Computed values

Within DFT-r2SCAN, ordered GaAs₀.₅Sb₀.₅ in Pmm2, no. 25 is found to have a shear modulus (Hill average) of 39.16 GPa, a Young's modulus (Hill average) of 96.85 GPa, a Poisson's ratio (Hill average) of 0.236, a Vickers hardness (empirical estimate) of 5.913 GPa, a longitudinal speed of sound in a polycrystal of 4.571 km/s and a transverse speed of sound in a polycrystal of 2.685 km/s.
Within PET-MAD-S 1.6 (machine-learned potential), MoRuTaV in P4mm, no. 99 is found to have a shear modulus (Hill average) of 97.02 GPa, a Young's modulus (Hill average) of 250.1 GPa, an elastic constant C11 of 374.4 GPa, an elastic constant C12 of 111.9 GPa, an elastic constant C13 of 110.4 GPa and an elastic constant C33 of 364.2 GPa.
Mg2SeCl2 in P-3m1 was studied in PET-OMAD-S+D3(BJ) (machine-learned potential), where its shear modulus (Hill average) equals 21.91 GPa, its Young's modulus (Hill average) equals 54.73 GPa, its elastic constant C11 equals 95.70 GPa, its elastic constant C12 equals 26.35 GPa, its elastic constant C13 equals 15.36 GPa and its elastic constant C33 equals 45.85 GPa.
SnTe₄Zn₂ in I4̄, no. 82 was studied in DFT (LDA), where its shear modulus (Hill average) equals 21.47 GPa, its Young's modulus (Hill average) equals 54.08 GPa, its elastic constant C11 equals 56.01 GPa, its elastic constant C12 equals 30.55 GPa and its elastic constant C13 equals 27.17 GPa.
Au₃Cl₃Cs₃KRb₂ in Cm, no. 8 was studied in PET-MAD-S 1.6 (machine-learned potential), where its shear modulus (Hill average) equals 6.84 GPa, its Young's modulus (Hill average) equals 17.34 GPa, its highest zone-centre vibration of the computed cell equals 121.1 cm⁻¹, its energy of mixing from CsRbAuCl and CsKAuCl in the R3m structure equals 1.148 meV/atom, its Poisson's ratio (Hill average) equals 0.268 and its longitudinal speed of sound in a polycrystal equals 2.200 km/s.
Within PET-OMAD-S (machine-learned potential), SnSi5 in Imm2 is found to have a shear modulus (Hill average) of 39.67 GPa, a Young's modulus (Hill average) of 101.3 GPa, a Poisson's ratio (Hill average) of 0.278, a Vickers hardness (empirical estimate) of 5.990 GPa, a longitudinal speed of sound in a polycrystal of 6.290 km/s and a transverse speed of sound in a polycrystal of 3.490 km/s.
Within BEEF-vdW, NiTa₃ in Pm3̄n, no. 223 is found to have a shear modulus (Hill average) of 95.90 GPa, a Young's modulus (Hill average) of 248.2 GPa, an elastic constant C11 of 406.1 GPa, an elastic constant C12 of 98.29 GPa, an elastic constant C44 of 69.20 GPa and a highest zone-centre vibration of the computed cell of 266.6 cm⁻¹.
PtSeSr₂ in P4/mmm, no. 123 was studied in PET-MAD-S 1.6+D3(BJ) (machine-learned potential), where its shear modulus (Hill average) equals 27.46 GPa, its Young's modulus (Hill average) equals 68.79 GPa, its elastic constant C11 equals 85.58 GPa, its elastic constant C12 equals 43.42 GPa, its elastic constant C13 equals 13.61 GPa and its elastic constant C33 equals 104.8 GPa.